First-principles data

With r2SCAN, we obtain for Al$_7$Zn [Fm$\bar{3}$m] an average Bader volume of Zn of 17.5 Å³ and an average Bader volume of Al of 15.5 Å³.
Calculations on AmS$_2$Tl [R$\bar{3}$m] with r2SCAN+rVV10 yield a reflectivity at 450 nm of 24 %, a reflectivity at 550 nm of 29 %, a reflectivity at 633 nm of 24 % and a reflectivity at 650 nm of 23 %.
With r2SCAN, we obtain for Ge$_3$La$_2$MgRh$_4$ [P$\bar{4}$m2] a real permittivity ε′ at 633 nm of 3.8 and an imaginary part of the dielectric function at 633 nm of 17.
With HSE06, we obtain for monoclinic distrontium silicate a calculated E$_g$^dir of 6.37 eV and a calculated band gap with SOC of 6.34 eV.
With GW (G0W0 from r2SCAN), we obtain for lithium calcium germanate [I$\bar{4}$2m] a calculated E$_g$^dir of 7.39 eV, a spectral weight of the quasiparticle peak at the VBM of 0.79, a renormalisation factor Z at the conduction-band minimum of 0.85, a calculated band gap with SOC of 7.33 eV and a calculated direct gap E$_g$,dir with spin-orbit coupling included of 7.38 eV.
With HSE06, we obtain for Lu4(Te4O10)(SO4)4 [P-1] a calculated E$_g$^dir of 5.18 eV, a calculated band gap with SOC of 5.14 eV and a calculated direct gap E$_g$,dir with spin-orbit coupling included of 5.14 eV.
With r2SCAN, we obtain for CuHf$_3$Pd$_{12}$ [P4/mmm] a ρλ along the worst axis of 35.1 ×10⁻¹⁶ Ω m².
Calculations on Ag$_4$Ba$_2$Ge$_3$In [P$\bar{4}$m2] with r2SCAN yield a Ba 5d partial density of states at the Fermi level per eV per Ba atom of 0.51, an Ag 4d partial density of states at the Fermi level per eV per Ag atom of 0.095, an In 5s partial density of states at the Fermi level per eV per In atom of 0.084, an In 5p partial density of states at the Fermi level per eV per In atom of 0.56, a Ge 4s partial density of states at the Fermi level per eV per Ge atom of 0.033 and a Ge 4p partial density of states at the Fermi level per eV per Ge atom of 0.71.